## hydroxylated wurtzite ZnO(0001), with 5.6 bridging OH per nm², surface O atom (bonded to H and 2 Zn; donating an H bond to O; 0.1 Å above the adsorbate-free surface's top heavy atom) beside intact adsorbed C2H4, coverage 0.92 per nm²
r2SCAN ΔSCF on r2SCAN+rVV10 geometries results
remark: the slab has an unscreened polarization field; a bond of the surface opens
final-state (screening) contribution to the O 1s binding energy shift from the substrate line: 0.92 eV